First-principles data

Within PBEsol, the (110) surface of Ni5Cu [P4/mmm] (3.5 Å film) (remark: doubtful) is found to have a spin polarisation near the Fermi level of -79.98 %.
Within PET-OMat-S (machine-learned potential), the neutral point defect V(Ni) in CaNiSi3 [I4mm] (25-atom cell, from the pure elements) is found to have a defect formation energy of 2.57 eV.
Within WC, the point defect Pt(Cr) in CrIr3 [Pm-3m] (25% Pt) is found to have a N(E) within ~0.4 eV of E_F of 0.911 states/eV per atom, a spin polarisation near the Fermi level of 11.99 %, a total spin moment per cell of 2.568 μB and a largest on-site spin moment of 1.329 μB.
Within TM, the point defect Ti(Mg) in chalcopyrite MgSiP2 (1 in 8) is found to have a total spin moment per cell of 2.001 μB and a largest on-site spin moment of 1.316 μB.